DFT results

Calculations on the step along [1-12] on the (110) surface of Cu (space group Fm-3m) (unreconstructed, one layer high, from the vicinal (7 5 -1) surface with terraces 6.2 Å wide) with DFT-PBEsol yield a lowering of the step energy by relaxation (per period) of 15 meV, a number of missing neighbours per period (within 3.03 Å, beyond the terraces') of 1, a step period of 4.37 Å and a step height of 1.26 Å.
Calculations on the [001] step on the (110) surface of RuAl (ruthenium aluminide) (space group Pm$\bar{3}$m) (single-height unreconstructed steps separated by 10.5 Å terraces on (320), edge termination ranked second in stability by PBEsol at the centre of the chemical potential window, lowest coordination number 8 on Ru, 0.5 Al atoms missing per period with respect to bulk and terraces) with DFT-PBEsol yield a lowering of the step energy by relaxation (per period) of 201 meV, a number of missing neighbours per period (within 3.09 Å, beyond the terraces') of 2, a step period of 2.98 Å and a step height of 2.11 Å.